| formula | symmetry | theory | result |
|---|---|---|---|
| La4SiTe2Se | P2/m | r²SCAN+rVV10 | avg. Bader charge (La) 1.54 e; avg. Bader charge (Si) -1.97 e; avg. Bader charge (Te) -1.36 e; avg. Bader charge (Se) -1.48 e |
| U3InO10 | P-1 | r²SCAN+U | first-neighbor distance r(U–O) 1.85 Å; first-neighbor distance r(In–O) 2.07 Å |
| MnMg14CuO16 | P4/mmm | r²SCAN+U | calculated energy band gap 0.00 eV |
| Au3PdBa2Sb4 | P-4m2 | r²SCAN+rVV10 | first-neighbor distance r(Au–Sb) 2.71 Å; first-neighbor distance r(Pd–Sb) 2.77 Å; first-neighbor distance r(Ba–Pd) 3.60 Å |